When the reaction O-H* + WF6 → O-WF5* + HF at a full inhibitor layer of bis(dimethylamino)dimethylsilane (bound by SiMe2(NMe2)2 + H* → SiC4H12N* + C2H7N; 2.1 per nm²), less one molecule per cell, on OH-terminated amorphous SiO₂ (4.1 OH nm⁻²) (supercell area 1.45 nm², p_gas = 10 Pa) is calculated with transition-state theory on HSE06-D3(BJ)//r²SCAN+rVV10 (remark: not checked against measurements; one patch of a glass that a learned potential made; the reference layer relaxed to a lower form; the slab has a lower form; with estimated vibrations), the activation energy of the reaction from the adsorbed state, from the local Arrhenius slope at 400 °C is 1.05 eV, the base-10 logarithm of the unimolecular rate constant from the adsorbed state in s⁻¹ at 400 °C is 3.3, the lg(k_rev/s⁻¹), T = 400 °C is 11.0 and the log10 of the reaction probability at 400 °C is -9.3.